Relaxed structures from a DFT study of an As vacancy near the interface of pseudomorphic In0.5Al0.5As on In0.5Ga0.5As(001)

They can include metastable forms and reference structures, such as a clean host or a free molecule. Learned potentials proposed many of the starting structures, and made any amorphous part.

A periodic cell (Al24As95Ga24In48, charge -2, net moment 1 μB), relaxed in r2SCAN:
191
Lattice="11.8138 0 0 0 11.8138 0 0 0 35.1779" pbc="T T T"
As 4.303 1.476 0.674
As 10.211 1.474 0.675
As 1.594 4.439 0.669
As 7.502 4.441 0.676
As 4.304 7.383 0.675
As 10.211 7.379 0.676
As 1.596 10.348 0.676
As 7.501 10.347 0.673
In 5.901 0.003 2.146
In 11.809 0.003 2.148
Ga 2.949 2.959 2.136
Ga 8.856 2.955 2.138
In 5.902 5.911 2.148
In 11.809 5.905 2.146
Ga 2.949 8.865 2.138
Ga 8.855 8.863 2.137
As 1.591 1.485 3.618
As 7.497 1.483 3.619
As 4.309 4.427 3.619
As 10.216 4.425 3.62
As 1.59 7.389 3.617
As 7.497 7.391 3.62
As 4.31 10.334 3.62
As 10.216 10.333 3.619
Ga 2.949 0.001 5.081
Ga 8.856 0 5.081
In 5.903 2.954 5.097
In 11.81 2.954 5.099
Ga 2.949 5.908 5.081
Ga 8.857 5.907 5.082
In 5.903 8.861 5.098
In 11.81 8.86 5.097
As 4.31 1.468 6.562
As 10.217 1.468 6.562
As 1.592 4.437 6.562
As 7.498 4.437 6.562
As 4.31 7.375 6.562
As 10.217 7.375 6.562
As 1.591 10.344 6.562
As 7.498 10.344 6.562
Ga 2.95 2.951 8.028
Ga 8.857 2.952 8.028
In 5.904 5.905 8.047
In 11.811 5.905 8.047
Ga 2.95 8.858 8.028
Ga 8.857 8.858 8.028
In 5.904 11.812 8.047
In 11.811 11.812 8.048
As 1.591 1.484 9.507
As 7.499 1.482 9.506
As 4.311 4.417 9.505
As 10.217 4.419 9.505
As 1.593 7.388 9.507
As 7.499 7.39 9.506
As 4.311 10.325 9.505
As 10.217 10.325 9.506
In 5.904 2.949 10.996
In 11.811 2.953 10.997
Ga 2.952 5.899 10.976
Ga 8.858 5.904 10.975
In 5.904 8.857 10.997
In 11.811 8.856 10.996
Ga 2.951 11.809 10.975
Ga 8.857 11.809 10.975
As 4.311 1.46 12.449
As 10.218 1.461 12.448
As 7.5 4.436 12.448
As 4.312 7.366 12.449
As 10.219 7.368 12.45
As 1.593 10.341 12.449
As 1.593 4.435 12.454
As 7.498 10.343 12.452
Ga 2.949 2.939 13.925
Ga 8.86 2.949 13.919
In 0.005 5.91 13.949
In 5.907 5.9 13.946
Ga 2.95 8.85 13.92
Ga 8.859 8.855 13.922
In 0.001 11.811 13.943
In 5.903 11.808 13.95
As 1.6 1.466 15.403
As 7.498 1.488 15.392
As 4.302 4.415 15.387
As 10.23 4.407 15.384
As 1.59 7.404 15.405
As 7.505 7.387 15.394
As 4.308 10.311 15.393
As 10.223 10.32 15.389
In 0.012 2.949 16.892
In 5.892 2.95 16.889
Ga 2.943 5.896 16.869
Ga 8.878 5.898 16.857
In 5.899 8.845 16.893
In 0.006 8.883 16.918
Ga 2.946 11.772 16.889
Ga 8.867 11.812 16.854
As 4.297 1.447 18.33
As 10.235 1.448 18.327
As 1.594 4.439 18.345
As 7.508 4.438 18.31
As 4.295 7.365 18.34
As 10.238 7.36 18.335
As 7.508 10.342 18.316
As 1.594 10.337 18.414
Al 2.948 2.933 19.812
Al 8.874 2.949 19.769
In 5.919 5.908 19.813
Al 8.879 8.864 19.778
In 5.901 11.794 19.816
In 0.026 0.065 19.913
In 0.017 5.914 19.879
Al 2.921 8.771 19.884
As 7.553 1.446 21.223
As 4.355 4.376 21.221
As 10.184 4.411 21.243
As 7.502 7.426 21.241
As 4.271 10.338 21.26
As 10.252 10.286 21.269
As 1.539 1.642 21.386
As 1.696 7.205 21.422
Al 2.932 0.061 22.704
In 5.948 2.907 22.691
Al 8.867 5.926 22.682
In 0.038 8.771 22.744
In 5.888 8.872 22.734
Al 8.912 11.808 22.712
In 0.108 3.381 23.026
Al 3.002 5.465 23.032
As 10.245 1.528 24.108
As 4.309 7.337 24.139
As 4.244 1.572 24.163
As 7.51 4.442 24.152
As 10.293 7.256 24.213
As 1.603 10.354 24.156
As 7.522 10.351 24.161
Al 2.915 3.544 25.21
In 0.172 5.359 25.34
In 5.852 0.028 25.592
In 0.04 0.097 25.611
Al 8.855 2.927 25.599
In 5.949 5.958 25.638
Al 2.936 8.807 25.577
Al 8.927 8.843 25.584
As 1.703 1.692 26.888
As 1.535 7.234 26.905
As 4.263 10.33 27.043
As 10.252 10.358 27.041
As 7.488 1.461 27.066
As 10.178 4.411 27.074
As 4.332 4.471 27.064
As 7.549 7.437 27.089
Al 2.908 0.092 28.402
In 0.026 8.789 28.417
In 0.015 2.929 28.463
In 5.897 2.957 28.509
Al 2.946 5.936 28.466
Al 8.871 5.913 28.515
In 5.892 8.891 28.513
Al 8.869 11.805 28.501
As 1.599 10.348 29.895
As 4.28 1.476 29.968
As 10.218 1.473 29.976
As 1.599 4.443 29.96
As 7.503 4.442 29.989
As 4.289 7.397 29.977
As 10.227 7.391 29.982
As 7.508 10.352 29.993
In 5.892 0.017 31.433
Al 2.938 2.966 31.419
Al 8.865 2.958 31.427
In 0.011 5.907 31.434
In 5.888 5.912 31.436
Al 2.942 8.896 31.402
Al 8.864 8.861 31.433
In 0.001 11.785 31.405
As 1.591 1.472 32.897
As 7.504 1.49 32.914
As 4.291 4.43 32.918
As 10.214 4.432 32.916
As 1.605 7.409 32.904
As 7.502 7.389 32.913
As 4.296 10.344 32.913
As 10.211 10.335 32.918
Al 2.946 0.009 34.367
Al 8.856 0.005 34.367
In -0.001 2.948 34.372
In 5.902 2.962 34.38
Al 2.946 5.92 34.365
Al 8.857 5.909 34.369
In 5.9 8.866 34.375
In 11.812 8.862 34.382

A periodic cell (Al24As95Ga24In48, charge -2, net moment 1 μB), relaxed in r2SCAN:
191
Lattice="11.8138 0 0 0 11.8138 0 0 0 35.1779" pbc="T T T"
As 4.314 1.474 0.664
As 10.218 1.471 0.671
As 1.605 4.439 0.656
As 7.512 4.44 0.671
As 4.314 7.381 0.672
As 10.221 7.381 0.665
As 1.605 10.347 0.671
As 7.51 10.346 0.662
In 0.004 0.001 2.145
In 5.911 0.002 2.139
Ga 2.958 2.958 2.127
Ga 8.864 2.955 2.135
In 0.006 5.906 2.136
In 5.912 5.909 2.145
Ga 2.958 8.864 2.135
Ga 8.864 8.863 2.13
As 1.599 1.486 3.613
As 7.503 1.483 3.616
As 4.316 4.426 3.615
As 10.225 4.428 3.615
As 1.596 7.389 3.614
As 7.505 7.393 3.616
As 4.318 10.335 3.616
As 10.222 10.332 3.616
Ga 2.955 0.003 5.079
Ga 8.862 0.001 5.08
In 0.003 2.954 5.095
In 5.908 2.954 5.097
Ga 2.955 5.907 5.079
Ga 8.863 5.908 5.08
In 0.002 8.86 5.096
In 5.909 8.861 5.096
As 4.314 1.47 6.563
As 10.222 1.47 6.561
As 1.596 4.439 6.562
As 7.503 4.439 6.561
As 4.314 7.376 6.561
As 10.221 7.377 6.563
As 1.595 10.346 6.561
As 7.502 10.346 6.562
In 0 0.001 8.05
In 5.907 -0.001 8.049
Ga 2.953 2.953 8.031
Ga 8.861 2.953 8.029
In 0 5.906 8.05
In 5.906 5.906 8.049
Ga 2.953 8.86 8.029
Ga 8.86 8.861 8.03
As 1.592 1.487 9.511
As 7.501 1.485 9.508
As 4.312 4.421 9.51
As 10.219 4.42 9.509
As 1.594 7.392 9.51
As 7.499 7.394 9.509
As 4.313 10.326 9.509
As 10.218 10.329 9.509
In -0.001 2.956 11.006
In 5.906 2.951 11
Ga 2.95 5.904 10.983
Ga 8.858 5.906 10.978
In 5.905 8.859 11.005
In 11.812 8.859 11
Ga 2.952 11.811 10.979
Ga 8.857 11.812 10.982
As 4.312 1.462 12.454
As 10.217 1.465 12.457
As 1.591 4.442 12.465
As 7.498 4.44 12.453
As 4.311 7.371 12.459
As 10.215 7.373 12.454
As 1.592 10.346 12.454
As 7.497 10.347 12.461
Ga 2.952 2.943 13.931
Ga 8.857 2.954 13.928
Ga 2.946 8.855 13.931
Ga 8.857 8.857 13.932
In 5.904 5.901 13.955
In 11.807 5.915 13.959
In -0.001 11.812 13.954
In 5.899 11.811 13.96
As 1.598 1.475 15.407
As 7.494 1.494 15.402
As 4.307 4.411 15.402
As 10.217 4.416 15.401
As 1.583 7.406 15.413
As 7.5 7.388 15.405
As 4.301 10.319 15.407
As 10.222 10.319 15.402
Ga 8.866 0.005 16.861
In 0.014 2.962 16.897
In 5.9 2.953 16.916
Ga 2.935 5.893 16.872
Ga 8.858 5.9 16.885
In 5.891 8.844 16.901
In 0.001 8.88 16.935
Ga 2.939 11.789 16.902
As 10.231 1.468 18.327
As 4.28 7.361 18.339
As 7.5 10.347 18.315
As 4.284 1.467 18.355
As 1.591 4.445 18.361
As 7.494 4.445 18.363
As 10.239 7.346 18.354
As 1.587 10.351 18.421
Al 8.902 2.967 19.802
Al 8.866 8.858 19.768
In 5.892 11.798 19.816
In 0.02 0.09 19.908
Al 2.939 2.956 19.855
In 0.017 5.905 19.918
In 5.845 5.887 19.857
Al 2.903 8.765 19.876
As 7.544 1.462 21.212
As 7.486 7.405 21.218
As 4.276 10.309 21.243
As 10.232 10.309 21.236
As 4.254 4.421 21.338
As 10.255 4.363 21.328
As 1.54 1.636 21.415
As 1.693 7.224 21.44
Al 2.941 0.02 22.687
In 5.944 2.929 22.676
Al 8.853 5.912 22.658
In 0.026 8.813 22.702
In 5.898 8.857 22.727
Al 8.881 11.797 22.689
In 0.113 3.236 23.201
Al 2.919 5.543 23.247
As 4.34 1.454 24.119
As 10.195 7.363 24.134
As 7.52 10.344 24.148
As 10.186 1.451 24.153
As 7.511 4.44 24.152
As 4.337 7.374 24.188
As 1.603 10.343 24.157
Al 2.983 3.306 25.125
In 0.178 5.605 25.079
In 0.034 0.057 25.623
Al 8.872 2.948 25.607
Al 2.949 8.829 25.603
Al 8.895 8.866 25.59
In 5.912 11.812 25.617
In 5.949 5.935 25.654
As 1.71 1.659 26.872
As 10.292 4.481 26.948
As 1.542 7.235 26.895
As 4.297 4.413 27.008
As 7.509 1.481 27.081
As 7.556 7.422 27.091
As 4.288 10.337 27.063
As 10.248 10.337 27.06
Al 2.929 0.092 28.41
In 0.032 2.964 28.408
Al 2.948 5.903 28.434
In 0.035 8.77 28.426
Al 8.884 -0.001 28.507
In 5.885 2.962 28.501
Al 8.93 5.896 28.462
In 5.906 8.875 28.521
As 10.249 1.495 29.946
As 7.534 4.442 29.946
As 1.609 10.344 29.886
As 4.291 1.476 29.976
As 1.611 4.434 29.952
As 4.292 7.371 29.954
As 10.235 7.374 29.979
As 7.521 10.35 29.99
In 5.906 0.011 31.433
Al 2.949 2.965 31.419
Al 8.88 2.959 31.403
In 0.025 5.899 31.429
In 5.919 5.908 31.407
Al 2.954 8.883 31.385
Al 8.877 8.857 31.425
In 0.016 11.796 31.388
As 1.603 1.471 32.895
As 7.521 1.493 32.899
As 4.315 4.433 32.902
As 10.222 4.427 32.907
As 1.617 7.406 32.896
As 7.514 7.387 32.904
As 4.304 10.334 32.902
As 10.226 10.34 32.901
Al 2.956 0.003 34.359
Al 8.868 0.005 34.356
In 0.005 2.945 34.367
In 5.915 2.96 34.37
Al 2.964 5.919 34.355
Al 8.867 5.907 34.361
In 0.009 8.864 34.37
In 5.91 8.861 34.368

A periodic cell (Al24As95Ga24In48, charge -2, net moment 1 μB), relaxed in r2SCAN:
191
Lattice="11.8138 0 0 0 11.8138 0 0 0 35.1779" pbc="T T T"
As 4.28 1.431 0.681
As 10.189 1.435 0.68
As 1.566 4.392 0.683
As 7.48 4.403 0.682
As 4.282 7.34 0.679
As 10.187 7.34 0.681
As 1.574 10.308 0.682
As 7.479 10.307 0.682
Ga 2.933 2.922 2.145
Ga 8.843 2.928 2.144
Ga 2.937 8.833 2.144
Ga 8.842 8.833 2.145
In 5.89 5.884 2.155
In 11.796 5.88 2.154
In 5.891 11.789 2.155
In 11.798 11.79 2.154
As 1.577 1.46 3.626
As 7.485 1.463 3.624
As 4.296 4.403 3.621
As 10.203 4.404 3.624
As 1.577 7.368 3.623
As 7.484 7.369 3.625
As 4.296 10.31 3.623
As 10.204 10.311 3.622
In 5.9 2.946 5.103
In 11.807 2.945 5.103
Ga 2.946 5.896 5.085
Ga 8.852 5.896 5.086
In 5.901 8.852 5.103
In 11.808 8.853 5.103
Ga 2.946 11.802 5.086
Ga 8.854 11.803 5.086
As 4.306 1.464 6.563
As 10.214 1.465 6.564
As 1.588 4.434 6.565
As 7.495 4.434 6.565
As 4.306 7.371 6.562
As 10.212 7.371 6.562
As 1.587 10.342 6.566
As 7.494 10.341 6.564
In 5.91 0.007 8.049
Ga 2.956 2.958 8.03
Ga 8.864 2.96 8.031
In 0.003 5.914 8.049
In 5.911 5.916 8.049
Ga 2.956 8.866 8.029
Ga 8.862 8.865 8.03
In 0.005 0.011 8.052
As 1.599 1.501 9.511
As 7.504 1.498 9.503
As 4.317 4.433 9.502
As 10.225 4.433 9.508
As 1.597 7.406 9.502
As 7.504 7.406 9.508
As 4.316 10.338 9.506
As 10.223 10.339 9.502
Ga 2.967 0.021 10.977
Ga 8.872 0.022 10.971
In 0.017 2.983 11.005
In 5.921 2.977 10.993
Ga 2.966 5.93 10.968
Ga 8.873 5.929 10.977
In 0.013 8.884 10.993
In 5.92 8.884 11.002
As 4.33 1.495 12.446
As 10.233 1.49 12.442
As 7.514 4.465 12.446
As 4.321 7.398 12.445
As 10.235 7.403 12.446
As 1.605 10.373 12.446
As 7.515 10.379 12.448
As 1.614 4.482 12.451
In 0.019 0.036 13.943
In 5.934 0.044 13.949
Ga 2.981 2.997 13.916
Ga 8.887 2.989 13.916
In 5.921 5.938 13.94
Ga 2.969 8.893 13.919
Ga 8.886 8.902 13.918
In 0.03 5.961 13.951
As 1.61 1.545 15.37
As 7.535 1.532 15.395
As 4.342 4.452 15.4
As 10.258 4.453 15.373
As 7.524 7.432 15.369
As 1.607 7.46 15.414
As 4.326 10.369 15.378
As 10.244 10.368 15.398
Ga 2.972 0.067 16.836
Ga 8.904 5.956 16.832
Ga 8.907 0.061 16.88
In 0.035 3.003 16.9
In 5.962 3.007 16.91
Ga 2.964 5.941 16.863
In 0.034 8.948 16.939
In 5.937 8.909 16.861
As 4.342 1.501 18.311
As 7.611 4.478 18.323
As 4.334 7.427 18.296
As 10.239 7.413 18.319
As 7.529 10.398 18.312
As 10.255 1.535 18.364
As 1.617 4.491 18.35
As 1.59 10.522 18.361
In 5.991 5.966 19.742
Al 2.965 8.963 19.707
In 5.945 0.051 19.82
Al 2.989 2.971 19.798
Al 8.898 8.924 19.776
Al 8.987 3.059 19.894
In 11.745 5.886 19.864
In 0.054 0.21 19.987
As 4.408 4.466 21.147
As 1.591 7.506 21.102
As 7.551 7.436 21.228
As 4.323 10.357 21.225
As 7.556 1.526 21.252
As 10.228 10.398 21.262
As 1.63 1.754 21.472
As 10.43 4.32 21.476
Al 2.841 5.876 22.467
Al 8.916 5.876 22.629
Al 2.961 0.044 22.67
In 5.915 2.975 22.707
In 5.876 8.827 22.708
In 0.006 8.869 22.698
Al 8.925 0.089 22.778
In 1.257 3.872 23.416
As 10.372 1.667 23.984
As 4.209 7.292 24.061
As 10.218 7.349 24.14
As 7.522 10.315 24.127
As 1.594 10.37 24.149
As 4.345 1.432 24.169
As 7.528 4.443 24.152
In 11.779 5.612 25.43
In 11.682 0.033 25.517
Al 8.884 2.848 25.528
Al 2.899 8.789 25.541
Al 2.762 2.776 25.551
In 5.821 5.844 25.556
Al 8.835 8.805 25.589
In 5.911 11.736 25.623
As 1.528 7.235 26.938
As 4.181 4.327 26.973
As 7.449 7.319 27.039
As 4.26 10.247 27.048
As 10.18 10.285 27.048
As 1.526 1.333 27.121
As 7.491 1.438 27.062
As 10.137 4.35 27.08
In 11.781 8.745 28.435
In 5.826 2.898 28.463
In 11.766 2.893 28.512
Al 2.899 5.838 28.454
Al 8.799 5.84 28.503
In 5.87 8.795 28.515
Al 2.906 11.7 28.532
Al 8.827 11.756 28.508
As 4.258 1.405 29.978
As 10.172 1.41 30.002
As 1.566 4.381 29.979
As 7.436 4.366 29.976
As 4.253 7.301 29.968
As 10.166 7.321 29.97
As 1.547 10.216 29.982
As 7.47 10.286 29.991
Al 2.915 2.898 31.429
Al 8.81 2.899 31.431
In 5.859 5.848 31.445
In 11.775 5.855 31.434
Al 2.916 8.777 31.441
Al 8.829 8.807 31.434
In 11.784 11.737 31.433
In 5.872 11.768 31.447
As 1.566 1.422 32.912
As 7.472 1.433 32.93
As 4.263 4.37 32.928
As 10.17 4.377 32.914
As 1.562 7.325 32.933
As 7.47 7.337 32.916
As 4.267 10.276 32.914
As 10.178 10.279 32.927
In 5.878 2.915 34.394
In 11.784 2.909 34.376
Al 2.922 5.857 34.385
Al 8.831 5.867 34.373
In 5.881 8.821 34.386
In 11.789 8.818 34.393
Al 2.928 11.768 34.372
Al 8.835 11.772 34.379

A periodic cell (Al24As95Ga24In48, charge -1), relaxed in r2SCAN:
191
Lattice="11.8138 0 0 0 11.8138 0 0 0 35.1779" pbc="T T T"
As 4.307 1.469 0.665
As 10.214 1.467 0.672
As 1.599 4.436 0.658
As 7.507 4.439 0.674
As 4.308 7.378 0.672
As 10.213 7.375 0.668
As 1.601 10.345 0.673
As 7.505 10.344 0.664
In 0 -0.001 2.15
In 5.906 0 2.145
Ga 2.954 2.956 2.131
Ga 8.861 2.953 2.139
In 0 5.902 2.142
In 5.907 5.908 2.15
Ga 2.954 8.861 2.139
Ga 8.86 8.861 2.134
As 1.596 1.484 3.615
As 7.5 1.481 3.617
As 4.313 4.424 3.616
As 10.221 4.424 3.618
As 1.593 7.386 3.614
As 7.502 7.39 3.617
As 4.314 10.332 3.618
As 10.219 10.33 3.617
Ga 2.954 0.001 5.081
Ga 8.861 -0.001 5.081
In 0.002 2.953 5.098
In 5.907 2.953 5.098
Ga 2.953 5.906 5.08
Ga 8.862 5.907 5.082
In 0 8.858 5.097
In 5.908 8.86 5.099
As 4.313 1.469 6.564
As 10.221 1.468 6.562
As 1.595 4.437 6.563
As 7.502 4.437 6.563
As 4.313 7.375 6.562
As 10.221 7.375 6.564
As 1.594 10.344 6.563
As 7.502 10.344 6.563
In 0 0 8.049
Ga 2.953 2.953 8.03
Ga 8.862 2.952 8.029
In 0.002 5.906 8.048
In 5.907 5.906 8.048
Ga 2.954 8.858 8.029
Ga 8.861 8.86 8.029
In 5.908 11.813 8.047
As 1.593 1.487 9.512
As 7.503 1.483 9.509
As 4.314 4.42 9.51
As 10.221 4.421 9.509
As 1.597 7.389 9.511
As 7.501 7.392 9.509
As 4.314 10.327 9.509
As 10.22 10.329 9.509
In 0 2.958 11.002
In 5.908 2.951 10.995
Ga 2.955 5.902 10.982
Ga 8.861 5.907 10.975
In 0.001 8.86 10.995
In 5.907 8.86 11
Ga 2.954 11.812 10.975
Ga 8.86 11.812 10.98
As 4.316 1.464 12.454
As 10.22 1.466 12.457
As 1.595 4.439 12.467
As 7.502 4.439 12.452
As 4.314 7.373 12.459
As 10.22 7.375 12.453
As 1.596 10.345 12.453
As 7.5 10.346 12.461
In 0.005 0.001 13.944
Ga 2.955 2.941 13.929
Ga 8.86 2.955 13.922
In 5.911 5.903 13.946
Ga 2.951 8.858 13.925
Ga 8.863 8.858 13.926
In 5.904 -0.001 13.953
In 0.005 5.922 13.952
As 1.606 1.465 15.412
As 7.496 1.495 15.403
As 4.308 4.42 15.396
As 10.231 4.416 15.391
As 1.587 7.418 15.417
As 7.509 7.388 15.402
As 4.306 10.322 15.406
As 10.228 10.325 15.398
Ga 8.87 0.005 16.852
In 0.021 2.958 16.883
In 5.891 2.954 16.9
Ga 2.942 5.903 16.863
Ga 8.881 5.902 16.863
In 5.901 8.849 16.888
In 0.01 8.901 16.933
Ga 2.947 11.779 16.906
As 10.245 1.462 18.323
As 1.599 4.446 18.349
As 7.51 4.441 18.328
As 4.286 7.374 18.338
As 10.249 7.36 18.346
As 7.509 10.347 18.314
As 4.283 1.467 18.358
As 1.593 10.353 18.455
Al 2.935 2.959 19.841
Al 8.891 2.951 19.766
In 5.902 5.916 19.801
Al 8.884 8.871 19.763
In 5.898 11.797 19.802
In 0.028 0.111 19.932
In 0.036 5.919 19.884
Al 2.925 8.762 19.899
As 7.569 1.438 21.203
As 7.488 7.436 21.216
As 4.359 4.388 21.254
As 10.198 4.421 21.258
As 4.263 10.348 21.258
As 10.261 10.296 21.253
As 1.52 1.702 21.458
As 1.715 7.18 21.463
Al 2.926 0.061 22.707
In 5.991 2.908 22.667
Al 8.834 5.936 22.654
In 0.055 8.794 22.716
In 5.895 8.888 22.711
Al 8.903 11.789 22.691
In 11.78 3.33 23.119
Al 3.105 5.509 23.103
As 4.336 1.503 24.126
As 10.212 7.348 24.143
As 10.194 1.469 24.159
As 7.523 4.442 24.153
As 4.362 7.368 24.173
As 7.522 10.348 24.152
As 1.608 10.351 24.157
Al 3.089 3.406 25.172
In 11.787 5.484 25.226
In 0.053 0.077 25.626
Al 8.832 2.917 25.62
Al 2.93 8.799 25.578
Al 8.906 8.874 25.597
In 5.885 11.804 25.616
In 5.986 5.957 25.659
As 1.724 1.71 26.845
As 1.515 7.173 26.84
As 4.353 4.453 27.048
As 4.262 10.313 27.043
As 7.486 1.45 27.088
As 10.191 4.403 27.059
As 7.565 7.446 27.104
As 10.261 10.351 27.051
Al 2.925 0.099 28.385
Al 2.933 5.904 28.439
In 0.028 8.746 28.399
In 0.042 2.934 28.452
In 5.897 2.943 28.531
Al 8.887 5.911 28.517
In 5.892 8.884 28.53
Al 8.882 11.8 28.516
As 4.276 7.373 29.949
As 1.601 10.337 29.852
As 4.278 1.464 29.971
As 10.24 1.477 29.96
As 1.607 4.436 29.959
As 7.511 4.44 29.978
As 10.238 7.377 29.985
As 7.513 10.348 29.994
In 5.898 0.009 31.443
Al 2.941 2.957 31.424
Al 8.877 2.955 31.42
In 0.02 5.9 31.446
In 5.888 5.908 31.43
Al 2.945 8.89 31.38
Al 8.87 8.856 31.433
In 0.01 11.77 31.393
As 1.593 1.459 32.887
As 7.513 1.491 32.904
As 4.298 4.422 32.911
As 10.22 4.423 32.912
As 1.613 7.412 32.895
As 7.503 7.384 32.902
As 4.296 10.33 32.899
As 10.219 10.33 32.908
Al 2.95 0 34.362
Al 8.862 0.002 34.362
In 0.003 2.936 34.373
In 5.909 2.958 34.382
Al 2.953 5.919 34.36
Al 8.859 5.904 34.365
In 0.004 8.859 34.383
In 5.903 8.86 34.375

A periodic cell (Al24As95Ga24In48, charge +2, net moment 1 μB), relaxed in r2SCAN:
191
Lattice="11.8138 0 0 0 11.8138 0 0 0 35.1779" pbc="T T T"
As 4.298 1.438 0.684
As 10.208 1.44 0.688
As 1.592 4.397 0.681
As 7.501 4.41 0.69
As 4.302 7.346 0.687
As 10.204 7.347 0.686
As 1.594 10.315 0.689
As 7.499 10.313 0.683
Ga 2.949 2.925 2.154
Ga 8.857 2.93 2.155
In 5.905 5.884 2.164
In 11.811 5.878 2.155
Ga 2.95 8.835 2.154
Ga 8.855 8.836 2.154
In 5.904 11.788 2.159
In 11.812 11.79 2.163
As 1.585 1.464 3.625
As 7.491 1.464 3.622
As 4.303 4.409 3.621
As 10.211 4.411 3.623
As 1.584 7.369 3.619
As 7.492 7.372 3.625
As 4.304 10.318 3.623
As 10.21 10.318 3.622
In 5.903 2.943 5.1
In 11.81 2.944 5.101
Ga 2.947 5.896 5.088
Ga 8.855 5.897 5.09
In 11.81 8.849 5.098
In 5.903 8.851 5.101
Ga 2.948 11.803 5.091
Ga 8.855 11.803 5.09
As 4.301 1.473 6.559
As 10.208 1.472 6.558
As 1.583 4.434 6.559
As 7.489 4.434 6.559
As 4.301 7.379 6.557
As 10.208 7.38 6.559
As 1.582 10.341 6.559
As 7.49 10.341 6.559
In 5.902 0.006 8.039
In 11.809 0.008 8.041
Ga 2.946 2.96 8.031
Ga 8.854 2.959 8.029
In 5.902 5.914 8.039
In 11.809 5.913 8.039
Ga 2.947 8.866 8.029
Ga 8.854 8.866 8.03
As 1.581 1.499 9.501
As 7.489 1.496 9.496
As 4.299 4.443 9.497
As 10.208 4.442 9.496
As 1.582 7.404 9.496
As 7.488 7.404 9.498
As 4.301 10.348 9.496
As 10.207 10.349 9.496
Ga 2.947 0.022 10.968
Ga 8.853 0.022 10.968
In 5.902 2.976 10.975
In 11.808 2.98 10.985
Ga 2.946 5.931 10.968
Ga 8.854 5.928 10.967
In 5.902 8.884 10.981
In 11.809 8.883 10.976
As 4.304 1.502 12.434
As 10.207 1.502 12.436
As 1.582 4.475 12.442
As 7.49 4.463 12.432
As 4.3 7.41 12.437
As 10.21 7.41 12.433
As 1.583 10.372 12.433
As 7.49 10.374 12.439
In 5.904 0.041 13.921
In 11.809 0.035 13.913
Ga 2.95 2.993 13.897
Ga 8.851 2.989 13.903
In 5.903 5.942 13.911
In 11.809 5.956 13.927
Ga 2.946 8.9 13.903
Ga 8.858 8.897 13.902
As 1.586 1.531 15.36
As 7.493 1.529 15.383
As 4.31 4.464 15.371
As 10.211 4.464 15.368
As 7.495 7.429 15.365
As 1.58 7.454 15.387
As 4.3 10.377 15.374
As 10.213 10.373 15.373
Ga 8.864 0.048 16.836
Ga 2.947 0.064 16.826
In 11.806 2.993 16.845
Ga 2.948 5.955 16.818
Ga 8.858 5.954 16.825
In 5.91 8.91 16.838
In 5.901 3.002 16.867
In 0.003 8.941 16.882
As 4.29 1.524 18.325
As 10.22 1.518 18.319
As 1.597 4.481 18.293
As 7.525 4.474 18.319
As 4.3 7.431 18.291
As 10.214 7.423 18.3
As 7.5 10.395 18.3
As 1.572 10.479 18.339
In 5.924 5.97 19.745
Al 8.866 8.917 19.746
Al 2.957 8.964 19.706
In 5.908 0.053 19.775
Al 2.907 2.992 19.774
Al 8.891 2.996 19.794
In 11.78 5.907 19.756
In 0.013 0.156 19.889
As 1.553 7.498 21.145
As 7.512 1.522 21.24
As 4.324 4.431 21.23
As 7.507 7.446 21.213
As 4.289 10.394 21.228
As 10.222 10.377 21.229
As 10.261 4.435 21.291
As 1.559 1.7 21.415
Al 3.232 6.266 22.345
Al 8.875 5.957 22.646
Al 2.911 0.046 22.684
Al 8.896 0.055 22.689
In 5.955 3.002 22.74
In 5.931 8.937 22.676
In 11.782 8.898 22.73
In 0.127 3.339 23.085
As 4.341 1.457 24.142
As 10.267 1.528 24.141
As 7.582 4.446 24.156
As 10.264 7.319 24.158
As 4.348 7.393 24.157
As 7.568 10.342 24.15
As 1.611 10.35 24.155
In 0.112 5.516 25.258
Al 8.879 2.904 25.638
In 5.952 5.866 25.599
Al 2.913 8.815 25.601
Al 8.893 8.806 25.609
In 5.931 11.742 25.649
In 11.773 11.782 25.601
Al 3.19 2.619 25.917
As 1.555 7.178 26.885
As 10.259 4.4 27.027
As 7.509 1.438 27.088
As 4.327 4.404 27.073
As 7.511 7.363 27.074
As 4.292 10.262 27.07
As 10.22 10.278 27.078
As 1.547 1.381 27.159
In 0.014 8.705 28.444
Al 2.913 5.865 28.504
Al 8.891 5.868 28.497
Al 8.865 11.761 28.539
In 5.927 2.891 28.589
In 11.781 2.948 28.586
In 5.905 8.813 28.564
Al 2.956 11.71 28.575
As 4.297 1.409 30.009
As 10.208 1.415 30.011
As 1.607 4.401 30.011
As 7.532 4.409 29.988
As 4.286 7.313 29.979
As 10.218 7.324 29.989
As 1.576 10.214 29.965
As 7.507 10.303 30.008
Al 2.952 2.905 31.466
Al 8.86 2.908 31.463
In 5.904 5.859 31.466
In 11.812 5.867 31.487
Al 2.95 8.793 31.458
Al 8.866 8.815 31.452
In 0.004 11.732 31.453
In 5.911 11.767 31.495
As 1.593 1.423 32.915
As 7.505 1.45 32.94
As 4.305 4.379 32.931
As 10.208 4.381 32.934
As 1.598 7.347 32.944
As 7.504 7.35 32.921
As 4.295 10.279 32.926
As 10.208 10.284 32.932
In 0 2.904 34.4
In 5.905 2.919 34.417
Al 2.954 5.865 34.395
Al 8.855 5.871 34.389
In 5.906 8.821 34.405
In 11.812 8.825 34.415
Al 2.951 11.772 34.388
Al 8.861 11.777 34.392
